When Nᵢ in alpha-Al₂O₃ (charge +1, spin 1, about C1 symmetry, nucleus: O with 4 Al at 1.87 to 1.99 Å, 2.47 Å from the atom with the most spin) is calculated with DD-PBE0 on HSE06 geometries (remark: a lower, rearranged state exists; the ground state is unsure), the ¹⁷O Fermi contact term is -9.08 MHz, the anisotropic ¹⁷O hyperfine coupling constant b (A∥ = a + 2b) is -4.13 MHz, the C_Q(¹⁷O) is 2.39 MHz and the Voronoi spin population of the atom is 0.042 electrons. When Ag(Zn) in zincite (ZnO) (charge +1, spin 1, about Cs symmetry, nucleus: O with 3 Zn at 1.95 to 2.00 Å and 1 Ag at 2.09 Å, 2.09 Å from the atom with the most spin, mean of 2 alike) is calculated with HSE06, the ¹⁷O Fermi contact term is -11.9 MHz, the anisotropic ¹⁷O hyperfine coupling constant b (A∥ = a + 2b) is -13.3 MHz, the C_Q(¹⁷O) is -2.56 MHz, the quadrupolar asymmetry parameter η_Q is 0.17, the Voronoi spin population of the atom is 0.195 electrons and the integrated s spin density inside the atomic PAW sphere is 0.004 electrons. When Cr(Hf) in monoclinic HfO₂ in P2₁/c (charge +1, spin 1/2, about C1 symmetry, nucleus: O with 1 Cr at 1.64 Å and 2 Hf at 2.40 to 2.52 Å, 1.64 Å from the atom with the most spin) is calculated with HSE06, the ¹⁷O Fermi contact term is 14.8 MHz, the anisotropic ¹⁷O hyperfine coupling constant b (A∥ = a + 2b) is -8.66 MHz, the C_Q(¹⁷O) is 1.21 MHz, the quadrupolar asymmetry parameter η_Q is 0.73, the Voronoi spin population of the atom is -0.171 electrons and the integrated s spin density inside the atomic PAW sphere is -0.003 electrons. We ran DD-PBE0 on HSE06 geometries on a vacancy of Ge in rutile GeO2 in P42/mnm (charge 0, spin 1, about Cs symmetry, nucleus: O with 3 Ge at 1.83 to 1.90 Å, 4.49 Å from the atom with the most spin, mean of 2 alike) (remark: a lower, rearranged state exists; the state is in doubt; the ground state is unsure) and found that its ¹⁷O Fermi contact term is -2.44 MHz, its anisotropic ¹⁷O hyperfine coupling constant b (A∥ = a + 2b) is -0.75 MHz, its C_Q(¹⁷O) is 7.48 MHz and its Voronoi spin population of the atom is 0.007 electrons. When Mg(Sn) in cassiterite (SnO₂) (charge +1, spin 3/2, about Cs symmetry, nucleus: O with 2 Sn at 2.16 to 2.18 Å and 1 Mg at 2.22 Å, with the most spin, mean of 3 alike) is calculated with r²SCAN on HSE06 geometries (remark: a lower, rearranged state exists; the ground state is unsure; in a test radical the isotropic part was over 25% off the all-electron value), the ¹⁷O Fermi contact term is -32.4 MHz and the anisotropic ¹⁷O hyperfine coupling constant b (A∥ = a + 2b) is -39.8 MHz. When V(O)–Al(Hf) in monoclinic hafnium zirconium oxide HfZrO₄ in Pc (polar orthorhombic phase, Hf and Zr in alternate (001) planes, charge 0, spin 1/2, on the O site with 2 Hf and 2 Zr at a mean 2.19 Å, about C1 symmetry, nucleus: O with 1 Al at 2.01 Å, 2 Zr at 2.19 to 2.46 Å and 1 Hf at 2.21 Å, 2.21 Å from the atom with the most spin) is calculated with PBEsol on HSE06 geometries, the ¹⁷O Fermi contact term is -7.15 MHz, the anisotropic ¹⁷O hyperfine coupling constant b (A∥ = a + 2b) is -1.97 MHz, the C_Q(¹⁷O) is -1.20 MHz and the Voronoi spin population of the atom is 0.034 electrons. When Nᵢ in α-quartz SiO₂ (charge -2, spin 1/2, about C1 symmetry, nucleus: O with 2 Si at 1.60 Å, 2.87 Å from the atom with the most spin) is calculated with HSE06 (remark: this charge is never the stable one), the ¹⁷O Fermi contact term is -3.53 MHz, the anisotropic ¹⁷O hyperfine coupling constant b (A∥ = a + 2b) is -1.29 MHz, the C_Q(¹⁷O) is -5.73 MHz, the quadrupolar asymmetry parameter η_Q is 0.22, the Voronoi spin population of the atom is 0.008 electrons and the p contribution to the site's PAW-sphere spin magnetisation is 0.004 electrons. We ran DD-PBE0 on HSE06 geometries on Zn(In) in monoclinic indium gallium zinc oxide InGaZnO₄ in P2/m (Ga and Zn ordered in rows, charge +1, spin 1, on the In site with 6 O at a mean 2.19 Å, about Cs symmetry, nucleus: O with 2 Zn at 2.06 to 2.09 Å and 2 In at 2.19 to 2.24 Å, with the most spin, mean of 2 alike) and found that its ¹⁷O Fermi contact term is -13.8 MHz, its anisotropic ¹⁷O hyperfine coupling constant b (A∥ = a + 2b) is -36.6 MHz, its C_Q(¹⁷O) is -8.97 MHz and its Voronoi spin population of the atom is 0.466 electrons. When Cᵢ in monoclinic ZrO₂ in P2₁/c (charge -1, spin 1/2, about C1 symmetry, nucleus: O with 3 Zr at 2.04 to 2.16 Å, 2.67 Å from the atom with the most spin) is calculated with PBEsol on HSE06 geometries (remark: this charge is never the stable one), the ¹⁷O Fermi contact term is -9.78 MHz, the anisotropic ¹⁷O hyperfine coupling constant b (A∥ = a + 2b) is -5.34 MHz, the C_Q(¹⁷O) is 0.57 MHz and the Voronoi spin population of the atom is 0.036 electrons. When P(Si) in tetragonal HfSiO₄ in I4₁/amd (charge 0, spin 1/2, about C2 symmetry, nucleus: O with 1 P at 1.68 Å and 2 Hf at 2.12 to 2.17 Å, 1.68 Å from the atom with the most spin, mean of 2 alike) is calculated with HSE06 (remark: this charge is never the stable one), the ¹⁷O Fermi contact term is -149 MHz, the anisotropic ¹⁷O hyperfine coupling constant b (A∥ = a + 2b) is -27.5 MHz, the C_Q(¹⁷O) is -4.19 MHz, the quadrupolar asymmetry parameter η_Q is 0.59, the Voronoi spin population of the atom is 0.172 electrons and the integrated s spin density inside the atomic PAW sphere is 0.017 electrons. We ran HSE06 on Al(Ti) in rutile (TiO₂) (charge +1, spin 1, about Cs symmetry, nucleus: O with 2 Ti at 1.90 to 2.01 Å and 1 Al at 1.91 Å, 2.68 Å from the atom with the most spin) and found that its ¹⁷O Fermi contact term is -6.27 MHz, its anisotropic ¹⁷O hyperfine coupling constant b (A∥ = a + 2b) is 2.13 MHz, its Voronoi spin population of the atom is 0.045 electrons, its integrated s spin density inside the atomic PAW sphere is 0.002 electrons and its p contribution to the site's PAW-sphere spin magnetisation is 0.040 electrons. We ran r²SCAN on HSE06 geometries on S on O's site in bixbyite In2O3 in Ia-3 (charge +1, spin 1/2, about C1 symmetry, nucleus: O with 4 In at 2.13 to 2.26 Å, 3.12 Å from the atom with the most spin) (remark: this charge is never the stable one; in a test radical the isotropic part was over 25% off the all-electron value) and found that its ¹⁷O Fermi contact term is -16.1 MHz and its anisotropic ¹⁷O hyperfine coupling constant b (A∥ = a + 2b) is -8.64 MHz.